compound, space group, theory, volume [Å³/atom]
ScInS2, P63/mmc, HSE06 hybrid DFT, 22.6